Calculated properties

* rhombohedral LaAlO3 (R-3c), vacancy of La, in its lowest form at each charge: HSE06 (remark: rough, as the host's stress is far from linear; the supercell may bias an open shell's anisotropy; it may have changed its form; not checked against measurements) formation enthalpy change of the defect in charge state -2 with uniaxial loading along [100] to +1% strain, preferred orientation, Fermi energy at the valence-band edge -87 meV